First-principles data

## YAG (Y3Al5O12), La-for-Y substitution (La_Y), chemical potentials referenced to the elemental phases
r2SCAN with HSE06 band edges results
remark: not checked against measurements
formation energy ΔEf with the Fermi level at the center of the bandgap: 0.96 eV
defect charge state q (EF at midgap): 0.00 e

## clean β-Si3N4(0001) surface, surface Si atom (bonded to 3 N, and to S of the adsorbate; 0.3 Å below the adsorbate-free surface's top heavy atom) beside intact adsorbed H2S, surface coverage 0.67 nm⁻²
r2SCAN ΔSCF on r2SCAN+rVV10 geometries results
remark: its lab check passed, but had no case like this; the surface is metastable, as it has a lower form; at best metastable, as a reacted form is lower
Si 2p3/2 BE (vs. E_vac of the adsorbate-free surface, one-point calibration to experiment): 107.01 eV
silicon 2p3/2 core-electron binding energy shift (ΔCEBE) from the same level in the substrate: 0.20 eV
ΔBE_initial(Si 2p3/2) vs. substrate peak: 0.26 eV
screening component of the substrate-referenced silicon 2p3/2 binding-energy shift: -0.06 eV

## wurtzite Al0.75Sc0.25N:Ge with 12.5% cation-site substitution and 4.17% of cation sites vacant for charge compensation, σ = 0, single SQS configuration, Al28Sc12Ge6N48
LDA results
remark: not checked against measurements
a-axis lattice parameter: 3.217 angstrom
c-axis length: 4.948 angstrom

## clean m-HfO2(-111), surface Hf atom (bonded to 6 O, and to O of the adsorbate; 1.3 Å below the adsorbate-free surface's top heavy atom) beside intact adsorbed MeOH, surface coverage 0.76 nm⁻²
HSE06 ΔSCF on r2SCAN+rVV10 geometries results
remark: its lab check passed, but had no case like this; less sure for a transition metal in a compound
hafnium 4f7/2 core-electron binding energy shift (ΔCEBE) from the same level in the substrate: 0.10 eV

## the gas-phase dissociation Ir(CO)(NH3) → Ir(NH3) + CO
B2GP-PLYP-D3(BJ)//ωB97X-D3(BJ) results
remark: not checked against measurements; spin-contaminated
bond strength (BDE, 0 K): 3.77 eV

## interstitial Mn in amorphous SiO2, q = +2, EF = Eg/2 above the VBM, average of the lowest-energy sites of all cells
HSE06 on r2SCAN geometries results
remark: not checked against measurements; a learned potential made the glass
solution energy with a gas-phase Mn atom as reference: -1.32 eV

## gas-phase reaction SiF4 + NH3 → SiF3(NH2) + HF
ωB97M-V//PBE0-D3(BJ) results
remark: not checked against measurements; the barrier from the reactants' complex may be much higher
apparent enthalpy barrier of the single step at 298 K, relative to infinitely separated reactants: 100.3 kJ mol⁻¹
single-step activation free energy from separated reactants at 298 K and 1 bar: 141 kJ mol⁻¹
single-step activation free energy from separated reactants at 500 K and 1 bar: 169 kJ mol⁻¹
single-step activation free energy from separated reactants at 700 K and 1 bar: 197 kJ mol⁻¹

## gadolinium- and titanium-doped Pca2_1 HfO2 with the two dopants on 6.25% and 3.12% of the cation sites respectively and 1.56% of the O sites vacant for charge compensation, cell and ions relaxed to zero stress, single Hf29Gd2TiO63 SQS cell, single-domain state, 1 along the long axis, 3 along P measured from the fluorite phase
r2SCAN+rVV10 results
remark: not checked against measurements
C11: 380 GPa
C22: 397 GPa
C33: 397 GPa
C23: 133 GPa
C13: 120 GPa
C12: 151 GPa

## Al [Fm-3m, No. 225], freestanding [110]-oriented nanowire, 0.66 nm in diameter,, periodic cell of 6 atoms, current parallel to the wire, at 300 K
PBEsol on rescaled r2SCAN geometries results
remark: not checked against measurements
ballistic conductance: 9.84 G₀
area-normalized ballistic conductance: 2.23 ×10¹⁵ S/m²
per-area ballistic conductance ratio (G/A)/(G/A)_bulk: 1.53
σ/σ_bulk in the constant relaxation time approximation with τ = τ_bulk: 1.20

## gas-phase dissociative electron attachment e⁻ + SnMe2I → SnMe2⁻ + I
CCSD(T)//ωB97X-D3(BJ) results
remark: not checked against measurements
0 K thermochemical threshold energy: 0.99 eV

## the aqueous cleavage of the Ge-O bond of Ge(OGeH3)(OH)2-OGeH3 (a cluster model of GeO2) by F⁻, 3 further explicit waters, etchant at 1 mol/L, associative path
r2SCAN-D4/SMD//B3LYP-D4 results
remark: this method missed its lab check
ΔG‡(25 °C, largest rise from reactants or any earlier minimum): 51.6 kJ mol⁻¹
log10 of the reaction rate per bond in 1/s from the Eyring equation at 25 °C with 1 M etchant: 3.7

## dissociative ionization of gas-phase CuF2 by electron impact to give CuF⁺ + F + 2e⁻
ωB97M-V//ωB97X-D3(BJ) results
remark: not checked against measurements
0 K thermochemical threshold energy: 14.11 eV

## isolated Ru adatom on Mo(110) with 25% Mn in the top layer
r2SCAN+rVV10 results
remark: this method missed its lab check on metal adatoms; the added element's arrangement is assumed
adatom adsorption energy, E_ads = E(slab+atom) − E(slab) − E(atom): -6.086 eV

## dissociation of CFCl into CF and Cl in the gas phase
ωB97M-V//ωB97X-D3(BJ) results
remark: not checked against measurements
bond strength (BDE, 0 K): 3.47 eV

## gaseous XeF2
PBE0-D3(BJ) results
distance from the central Xe to the ligand F atom: 1.975 angstrom
IAO atomic charge at the Xe centre: 1.23 e
QTAIM atomic charge q(Xe) at the central atom: 1.25 e

## amorphous Ga-Zn oxide (Ga:Zn = 2:1), O atom (bonded to 2 Ga and 2 Zn at 1.87 to 2.15 Å), defect-free, quenched sample 1
r2SCAN results
remark: such values missed their lab check; a learned potential made the glass
oxygen-17 quadrupolar coupling C_Q: 2.06 MHz
asymmetry ηQ of the quadrupole coupling tensor: 0.83

## an isolated pair of neutral F and Ge atoms, lowest electronic state found
scalar-relativistic r2SCAN results
HOMO energy at 0.15 Å: -3.04 eV
HOMO energy at 0.2 Å: -2.24 eV
HOMO energy at 0.25 Å: -2.46 eV
HOMO energy at 0.3 Å: -2.05 eV
HOMO energy at 0.35 Å: -2.33 eV
HOMO energy at 0.4 Å: -2.85 eV

## MgO [Fm-3m], vacancy of O, charge +2, atom: Mg with 5 O at 1.95 to 2.07 Å, 2.3 Å from the defect
HSE06 ΔSCF on r2SCAN geometries results
remark: such values missed their lab check, which had only other elements; the frozen core may make Mg's shifts 10 to 20% too large
ΔBE(Mg 2p) vs. defect-free bulk: 1.04 eV

## otherwise H-terminated Si(110), reaction Si3H8(g) → Si2H5* + SiH3* (dissociative adsorption) at two bonded surface atoms (bare Si and bare Si), lateral cell area of 1.25 nm²
transition-state theory on HSE06-D3(BJ)//r2SCAN+rVV10 with a ωB97M-V cluster correction results
remark: r2SCAN+rVV10 missed its lab check on barriers; a lower path may exist
log10(rate/s⁻¹) per free site from the gas at 1 Torr, 400 °C: 0.8
log10(rate/s⁻¹) per free site from the gas at 1 Torr, 600 °C: 0.7
log10(rate/s⁻¹) per free site from the gas at 1 Torr, 800 °C: 0.7
log10(rate/s⁻¹) per free site from the gas at 1 Torr, 1000 °C: 0.7
log10 k (s⁻¹) for barrier crossing from the adsorbed state, 400 °C: 8.2
log10 k (s⁻¹) for barrier crossing from the adsorbed state, 600 °C: 9.1

## wurtzite GaN doped with 4.17% Yb on the cation sites, σ = 0, single SQS configuration, Ga46Yb2N48
LDA results
remark: not checked against measurements
a-axis lattice parameter: 3.174 angstrom
c-axis length: 5.160 angstrom

## RuAl [Pm-3m, No. 221], freestanding [111]-oriented nanowire, 0.57 nm in diameter,, wire stoichiometry Al5Ru5, 10 atoms in the 1D unit cell, temperature 300 K, axial current flow
PBEsol on rescaled r2SCAN geometries results
remark: not checked against measurements
ballistic conductance: 2.30 G₀
area-normalized ballistic conductance: 0.697 ×10¹⁵ S/m²
per-area ballistic conductance ratio (G/A)/(G/A)_bulk: 0.500
σ/σ_bulk in the constant relaxation time approximation with τ = τ_bulk: 0.213
ratio of majority-spin to total ballistic conductance: 49 %

## all-amorphous Al2O3-on-SiO2 stack, O atom (bonded to 1 Si at 1.61 Å and 1 Al at 1.74 Å with an angle of 132°; 5.3 Å from the defect's centre; 0.5 Å into the amorphous Al2O3 from the interface) at an O vacancy (charge 0; 0.6 Å into the amorphous Al2O3 from the interface) in a stack
HSE06 ΔSCF results
remark: atoms' shifts narrowly missed their lab check; one small model of the interface
O 1s CLS vs. mean BE inside defect-free a-Al2O3: -0.07 eV

## Ga-Zn-O in the amorphous phase (Ga:Zn at. ratio 1:1), O atom (bonded to 1 Ga and 2 Zn at 1.85 to 1.94 Å), sample 2, generated by quenching, no defect introduced
r2SCAN results
remark: such values missed their lab check; a learned potential made the glass
oxygen-17 quadrupolar coupling C_Q: 5.15 MHz
asymmetry ηQ of the quadrupole coupling tensor: 0.22

## dried amorphous SiO2, with strained, exposed Si and 1.4 free OH per nm², reaction MoCl5 → MoCl4* + Cl* at a full inhibitor layer of aniline (bound by aniline → C6H6N* + H*; 1.4 per nm²), 1.45 nm² cell
HSE06-D3(BJ)//r2SCAN+rVV10 results
remark: not checked against measurements; one patch of a glass that a learned potential made; the slab has a lower form
final-state energy with products adsorbed, relative to reactants at infinite separation: -1.03 eV

## Hf0.5Zr0.5O2:Ta,N (antipolar Pbca, Ta = 6.25% of cations, N = 3.12% of anions), σ = 0, single SQS configuration, Hf15Zr15Ta2O62N2
PBEsol results
remark: not checked against measurements
shortest edge length of the pseudo-cubic unit cell: 4.999 angstrom
pseudocubic lattice parameter bpc, with apc ≤ bpc ≤ cpc: 5.056 angstrom
longest pseudocubic lattice constant: 5.224 angstrom

## wurtzite ZnO doped with 25% Cd on the cation sites, σ = 0, single SQS configuration, Zn36Cd12O48
r2SCAN+rVV10 results
average Bader charge of Zn: 1.29 e
average Bader charge of Cd: 1.21 e
average Bader charge of O: -1.27 e

## low-density a-InGaZnO4 (ρ = 5.53 g/cm³), O atom (bonded to 2 In and 2 Zn; 3.04 Å from the defect) at an O vacancy holding two H (charge 0; as two H on metals; the missing O was bonded to 1 In and 2 Ga; nearest metals Ga at 1.6 Å, In at 2.2 Å, Ga at 2.5 Å, Zn at 2.9 Å and Ga at 3.6 Å)
r2SCAN results
remark: such values missed their lab check; a learned potential made the glass
oxygen-17 quadrupolar coupling C_Q: -4.60 MHz
asymmetry ηQ of the quadrupole coupling tensor: 0.38

## bcc Mo(110) / 7 atomic planes of N-terminated WC-type TaN(0001) / bcc Mo(110) junction, listed bottom to top, 15:14:15 surface-cell match, strain ≤ 0.9%, close-packed rows parallel
LAK + Landauer transport results
remark: the same calculation in r2SCAN missed its lab check on sharp joins of pure metals; an idealized interface
area-specific resistance: 30.2 fΩ m²
electron reflection coefficient R (mean): 97.1 %
areal Landauer conductance: 0.03216 ×10¹⁵ S/m²

## single gas-phase pair of neutral Mn and Ba atoms, energies in the center-of-mass system, classical scattering by the repulsive branch of the lowest state identified
scalar-relativistic r2SCAN results
remark: not checked against measurements
MTCS at 100 eV: 4.30 Å²
MTCS at 300 eV: 2.73 Å²
MTCS at 1000 eV: 1.50 Å²
MTCS at 3000 eV: 0.793 Å²

## Ni atom at an interstitial site inside a suspended 2H-WSe2 monolayer
dielectric-dependent range-separated hybrid r2SCAN results
lowest-energy charge state for a mid-gap Fermi level: 0.00 e
stable charge state, max.: 0.00 e
q_min (stable charge states): -1 e

## gaseous CH3CHBr
ωB97M-V//ωB97X-D3(BJ) results
remark: not checked against measurements
adiabatic IE: 7.71 eV

## TaSi2 [P6222, No. 180], solute Ni atoms, rich conditions defined by equilibrium with the elemental solids or by vacancy formation energies falling to zero, other intermetallic or compound phases disregarded
optB86b-vdW on r2SCAN geometries results
remark: the same calculation in r2SCAN missed its lab check
activation energy for Si-vacancy-mediated diffusion at equilibrium under Ta-rich conditions, referenced to the most stable site: 2.47 eV
equilibrium activation energy Q for diffusion via Si vacancies in the Si-rich limit, measured from its lowest-energy site: 3.15 eV